Simulation summary

- alpha-quartz SiO2 (space group P3221), Cr on Si's site, net spin 1 μB at charge +1 and 2 μB at charge 0: HSE06 hybrid DFT (remark: such values missed their lab check) emission width at 0 K (electron capture at charge +1) 0.71 eV
- baddeleyite (ZrO2), Os incorporated on the Zr sublattice, net spin 3 μB at charge +1 and 2 μB at charge 0: HSE06 hybrid DFT (remark: the host also self-traps holes; such values missed their lab check) emission width at 0 K (hole capture at charge 0) 0.53 eV
- c-BAs, B vacancy, net spin 3 μB at charge 0 and 2 μB at charge -1: r2SCAN meta-GGA (remark: the spin is unsure; such values missed their lab check) emission width at 0 K (electron capture at charge 0) 0.05 eV, emission width at 0 K (hole capture at charge -1) 0.11 eV
- AlN, Cd incorporated on the Al sublattice, net spin 1 μB at charge 0 and 0 μB at charge -1: HSE06 hybrid DFT (remark: such values missed their lab check) emission width at 0 K (electron capture at charge 0) 0.47 eV
- α-Al2O3 (space group R-3c), Sb incorporated on the Al sublattice, net spin 1 μB at charge +1 and 0 μB at charge 0: r2SCAN meta-GGA (remark: one charge is never the lowest (negative U); such values missed their lab check) emission width at 0 K (electron capture at charge +1) 0.74 eV, emission width at 0 K (hole capture at charge 0) 0.67 eV
- Si, Al at an interstitial site, net spin 1 μB at charge +2 and 0 μB at charge +1: HSE06 hybrid DFT (remark: such values missed their lab check) emission width at 0 K (electron capture at charge +2) 0.04 eV, emission width at 0 K (hole capture at charge +1) 0.04 eV
- β-Si3N4 (space group P63/m), vacancy of N, on the N site with 3 Si neighbours at a mean 1.74 Å, net spin 1 μB at charge -2 and 0 μB at charge -3: r2SCAN meta-GGA (remark: a lower electronic state was found; such values missed their lab check) emission width at 0 K (hole capture at charge -3) 0.62 eV
- monoclinic HfO2 (space group P21/c), Na incorporated on the Hf sublattice, net spin 1 μB at charge -2 and 0 μB at charge -3: HISS (remark: one charge is never the lowest (negative U); such values missed their lab check) emission width at 0 K (electron capture at charge -2) 0.63 eV
- CuAu-I ordered InGaAs2, Nb incorporated on the Ga sublattice, net spin 1 μB at charge +1 and 2 μB at charge 0: r2SCAN meta-GGA (remark: such values missed their lab check) emission width at 0 K (hole capture at charge 0) 0.11 eV
- 4H-SiC (space group P63mc), vacancy of C next to a vacancy of C, on the quasi-cubic site of C and the quasi-cubic site of C, net spin 1 μB at charge -1 and 0 μB at charge -2: HISS (remark: such values missed their lab check) emission width at 0 K (hole capture at charge -2) 0.37 eV
- InP, P vacancy, net spin 0 μB at charge +1 and 1 μB at charge 0: HSE06 hybrid DFT (remark: one charge is never the lowest (negative U); such values missed their lab check) emission width at 0 K (hole capture at charge 0) 0.13 eV
- wurtzite GaN (space group P63mc), Si on N's site, net spin 1 μB at charge 0 and 0 μB at charge -1: r2SCAN meta-GGA (remark: such values missed their lab check) emission width at 0 K (electron capture at charge 0) 0.37 eV, emission width at 0 K (hole capture at charge -1) 0.35 eV
- Ge, Bi–vacancy pair (E center) (Bi_Ge–V_Ge), net spin 2 μB at charge -1 and 1 μB at charge -2: DD-r2SCAN (remark: the spin is unsure; depends on the cell's size; such values missed their lab check) emission width at 0 K (electron capture at charge -1) 0.06 eV, emission width at 0 K (hole capture at charge -2) 0.04 eV
- sphalerite (ZnS), Sn incorporated on the Zn sublattice, net spin 0 μB at charge +2 and 1 μB at charge +1: HISS (remark: such values missed their lab check) emission width at 0 K (electron capture at charge +2) 0.40 eV, emission width at 0 K (hole capture at charge +1) 0.37 eV
- zinc-blende GaAs (space group F-43m), Pt on Ga's site, net spin 0 μB at charge -1 and 1 μB at charge -2: r2SCAN meta-GGA (remark: the spin is unsure; a lower electronic state was found; such values missed their lab check) emission width at 0 K (hole capture at charge -2) 0.08 eV
- β-Ga2O3 (space group C2/m), Mn incorporated on the Ga sublattice, on the Ga site with 6 O neighbours at a mean 2.00 Å, net spin 3 μB at charge +1 and 4 μB at charge 0: r2SCAN meta-GGA (remark: the host also self-traps holes; such values missed their lab check) emission width at 0 K (hole capture at charge 0) 0.55 eV
- HfZrO4 (space group Pc), Pt incorporated on the Hf sublattice, net spin 1 μB at charge -3 and 0 μB at charge -4: DD-r2SCAN (remark: it has rearranged away from the named sites; one charge is never the lowest (negative U); one vibration describes it poorly; the host also self-traps holes; such values missed their lab check) emission width at 0 K (hole capture at charge -4) 0.41 eV
- GaP, Au incorporated on the Ga sublattice, net spin 1 μB at charge -1 and 0 μB at charge -2: HSE06 hybrid DFT (remark: such values missed their lab check) emission width at 0 K (electron capture at charge -1) 0.13 eV, emission width at 0 K (hole capture at charge -2) 0.13 eV
- cubic diamond (C), substitutional F dopant, net spin 1 μB at charge 0 and 2 μB at charge -1: HSE06 hybrid DFT (remark: may be a broken-symmetry spin state; such values missed their lab check) emission width at 0 K (electron capture at charge 0) 0.16 eV, emission width at 0 K (hole capture at charge -1) 0.17 eV